Sc4HfNi5 (P4/mmm) by r2SCAN => D(E) averaged from about 0.4 eV below to about 0.4 eV above E$_F$ 0.696 states/eV per atom
Ba$_2$CuO$_3$ (Immm, orthorhombic), Y-for-Ba substitution, site fraction 1/10 by vdW-DF2 (remark: doubtful: the average over energy may be far from the value at the Fermi level itself, and can even change the other way) => D(E) averaged from about 0.4 eV below to about 0.4 eV above E$_F$ 0.177 states/eV per atom
Ca$_2$Pt$_3$ZnSi$_4$ (C222, orthorhombic), Sb-for-Si substitution (site 1 of 3), site fraction 1/12 by HSE06 => D(E) averaged from about 0.4 eV below to about 0.4 eV above E$_F$ 0.317 states/eV per atom
MnAl12 (Im-3), Tl substituting for Al, 8.33% Tl by WC => D(E) averaged from about 0.4 eV below to about 0.4 eV above E$_F$ 0.326 states/eV per atom
AuCu$_7$Sn$_8$ (P2/m, monoclinic), As-for-Sn substitution (site 3 of 3), site fraction 1/16 by r2SCAN+D3(BJ)+SOC => D(E) averaged from about 0.4 eV below to about 0.4 eV above E$_F$ 0.323 states/eV per atom
Mn3Co2Pt2Ni5 (Pm) by r2SCAN => D(E) averaged from about 0.4 eV below to about 0.4 eV above E$_F$ 0.613 states/eV per atom, degree of spin polarisation around E$_F$ -39.62 %, maximum local spin moment 3.784 μB
ScHfZn$_2$ (P4/mmm, tetragonal), neutral Sc vacancy, 32-atom supercell by HSE06 => D(E) averaged from about 0.4 eV below to about 0.4 eV above E$_F$ 0.553 states/eV per atom
V$_3$Mo$_5$N$_8$ (P$\bar{3}$m1, trigonal), neutral Mo vacancy (site 3 of 3), 32-atom supercell by HSE06 => D(E) averaged from about 0.4 eV below to about 0.4 eV above E$_F$ 0.352 states/eV per atom